{"compound": "α-cristobalite SiO₂(101) surface with 4.9 single silanol groups per nm²", "system": "surface O atom (bonded to H and Si, and to W of the adsorbate; donating an H bond to O; 0.1 Å below the adsorbate-free surface's top heavy atom) beside the adsorbed product of the step O-WCl4* + AlHMe2 → O-WHCl3* + AlMe2Cl (earlier: WCl5 binds at O-H and loses Cl as HCl), adsorbate coverage of 0.61 per nm²", "method": "PBEsol ΔSCF on r²SCAN+rVV10 geometries", "remark": "its lab check passed, but had no case like this; the product may have lower forms", "O 1s binding energy (referenced to the vacuum level of the adsorbate-free surface, calibrated to one measured line) [eV]": 538.66, "O 1s binding energy shift relative to the substrate peak [eV]": 0.72}